First-principles data

| Formula | Symmetry | System | Functional | Remark | Result |
|---|---|---|---|---|---|
| monoclinic HfO₂ | P2₁/c | complex of zirconium at the hafnium position and an oxygen-site vacancy, charge -2, on the O site with 4 Hf at 2.14 to 2.25 Å, atom: Zr with 6 O at 2.11 to 2.30 Å, part of the defect | HSE06 ΔSCF on r²SCAN geometries | such values missed their lab check, which had only other elements; the ground state's spin is unsure | ΔEB(Zr 3d) relative to Zr_Hf (q = 0) -3.51 eV |
| (100)-oriented orthorhombic Hf₀.₅Zr₀.₅O₂ on amorphous SiO₂ | - | Zr atom (bonded to 1 H at 2.00 Å and 6 O at 2.06 to 2.20 Å; bonded to the added H; 1.6 Å into the orthorhombic Hf0.5Zr0.5O2 from the interface) at an O vacancy with added 2 H (charge +2; at the interface) in a stack | PBEsol ΔSCF on HSE06 geometries | atoms' shifts narrowly missed their lab check; one small model of the interface; the alloy is an ordered stand-in | Zr 3d binding-energy shift relative to the defect-free orthorhombic Hf₀.₅Zr₀.₅O₂ mean line 0.38 eV; ΔEIS(Zr 3d) relative to the mean line in defect-free o-Hf₀.₅Zr₀.₅O₂ 0.40 eV; core-hole screening contribution to the Zr 3d BE shift, referenced to the average over interior sites of defect-free o-Hf₀.₅Zr₀.₅O₂ -0.02 eV |
| zircon-type ZrSiO₄ | - | complex of nitrogen at the oxygen position and an oxygen-site vacancy, charge +3, atom: Zr with 6 O at 2.04 to 2.32 Å and 1 N at 2.38 Å, 2.4 Å from the defect | HSE06 ΔSCF on r²SCAN geometries | such values missed their lab check, which had only other elements | Zr 3d binding energy shift with respect to the pristine bulk 0.98 eV |
| amorphous ZrO2 on amorphous Al2O3 | - | Zr atom (bonded to 6 O at 1.94 to 2.49 Å; 2.6 Å from the defect's centre; 0.5 Å into the amorphous ZrO2 from the interface) at an O vacancy (charge +2; 2.0 Å into the amorphous Al2O3 from the interface) in a stack | HSE06 ΔSCF | atoms' shifts narrowly missed their lab check; one small model of the interface; includes a wider rearrangement of the stack | Zr 3d BE shift (reference: mean peak position inside the amorphous ZrO₂, defect absent) 0.42 eV |
| monoclinic ZrO₂ | P2₁/c | complex of carbon at the oxygen position and lanthanum at the zirconium position, charge +3, on the O site with 3 Zr at 2.05 to 2.16 Å, atom: Zr with 6 O at 2.09 to 2.22 Å and 1 C at 2.47 Å, 2.3 Å from the defect | r²SCAN ΔSCF | such values missed their lab check, which had only other elements | Zr 3d binding energy shift with respect to the pristine bulk 0.52 eV; initial-state term of ΔEB(Zr 3d) (defective minus perfect crystal) 0.60 eV; screening contribution to the Zr 3d binding-energy shift with respect to the pristine crystal -0.08 eV |